r2SCAN predicts that Ca2YBiO6 (R3) has a single-crystal elastic constant C15 of -5.9 GPa.
r2SCAN predicts that YMgZn (P-62m) has an interband part of Im ε(ω) at a photon energy of 3 eV of 6.9 and an interband part of Im ε(ω) at a photon energy of 5 eV of 6.2.
r2SCAN predicts that SrSiTeO<sub>6</sub> (P-31c) has a V/N of 12.8 Å³ per atom.
r2SCAN predicts that Ca<sub>2</sub>MgUS<sub>6</sub> (P2<sub>1</sub>/c) has a ΔH<sub>f</sub> of -1.81 eV atom⁻¹.
r2SCAN gives Cu<sub>4</sub>AgAu<sub>3</sub> (I4/mmm) a 3d orbital population per Cu atom (occupied states) of 9.8, a Cu 3d-band center vs. E<sub>F</sub> (occupied states) of -2.53 eV, a 4d orbital population per Ag atom (occupied states) of 9.8, an Ag 4d-band center vs. E<sub>F</sub> (occupied states) of -5.12 eV, a 5d orbital population per Au atom (occupied states) of 9.8 and an Au 5d-band center vs. E<sub>F</sub> (occupied states) of -4.89 eV.
r2SCAN gives Ca<sub>5</sub>Ge<sub>3</sub> (I4/mcm) an interband part of Im ε(ω) at a photon energy of 3 eV of 13 and an interband part of Im ε(ω) at a photon energy of 5 eV of 5.6.
HSE06 predicts that CsCrW<sub>2</sub>O<sub>8</sub> (P-3m1) has a calculated smallest valence-to-conduction band separation at the same k-point of 4.82 eV and a calculated electronic band gap E<sub>g</sub> with SOC included of 4.63 eV.
r2SCAN gives SrRh<sub>2</sub>Al<sub>8</sub> (Pbam) a ΔH<sub>f</sub> of -0.63 eV atom⁻¹.
r2SCAN predicts that LaMgAg<sub>4</sub>Zn<sub>2</sub> (R-3m) has an absolute value of eQV_zz/h at the magnesium nucleus of 0.991 MHz, a highest Mg NQR frequency of 0.297 MHz, a principal component of the electric field gradient at the zinc site of 3.34 ×10²¹ V/m², an EFG asymmetry parameter η at the Zn site of 0.00, an absolute value of eQV_zz/h at the zinc nucleus of 9.87 MHz and a highest Zn NQR frequency of 2.96 MHz.
r2SCAN gives TiCoNiSi (F-43m) a real dielectric function ε<sub>1</sub>(633 nm) of 7.0 and an ε<sub>2</sub> at 633 nm of 11.
r2SCAN+rVV10 predicts that Cs3Ca2I7 (I4/mmm) has a ΔH<sub>f</sub> of -1.82 eV atom⁻¹.
r2SCAN predicts that Y<sub>6</sub>CoZn (I4/mmm) has a maximum spin moment within an atomic sphere of 1.63 μB.
HSE06 gives Ca2ZnO2Br2 (I4/mmm) a calculated smallest valence-to-conduction band separation at the same k-point of 4.46 eV and a calculated electronic band gap E<sub>g</sub> with SOC included of 3.43 eV.
r2SCAN gives LiTl3F6 (Fm-3m) an electron effective mass of 3.10 m_e.
r2SCAN predicts that CoIr<sub>6</sub>Pt (C2/m) has a single-crystal elastic constant C11 of 594 GPa, a single-crystal elastic constant C12 of 241 GPa, a single-crystal elastic constant C13 of 187 GPa, a single-crystal elastic constant C22 of 524 GPa, a single-crystal elastic constant C23 of 241 GPa and a single-crystal elastic constant C33 of 576 GPa.
r2SCAN+rVV10 shifted to the HSE06 gap predicts that C<sub>2</sub>H<sub>8</sub>Br<sub>3</sub>CdN (P2<sub>1</sub>/c) has a refractive index n (λ → ∞) of 1.78, an ion-clamped dielectric constant of 3.18, a n(589 nm) of 1.82, a zero-frequency electronic birefringence Δn(0) of 0.042, a birefringence at 589 nm of 0.046 and a ν<sub>d</sub> of 31.